Simulation summary

amorphous InGaZnO$_4$ with a surface OH density of 6.9 nm⁻², surface Ga atom (bonded to 3 O, and to Cl of the adsorbate; 1.1 Å below the adsorbate-free surface's top heavy atom) beside reacted SiH2Cl2 (split into ClH2Si (on O) and Cl (on Ga)), surface coverage 0.86 nm⁻² by HSE06 ΔSCF on r2SCAN+rVV10 geometries (remark: its lab check passed, but had no case like this; one small patch, and a learned potential made the glass; the surface is metastable, as it has a lower form; other products may be lower) -> ΔE$_B$(Ga 2p3/2) relative to the substrate line 0.71 eV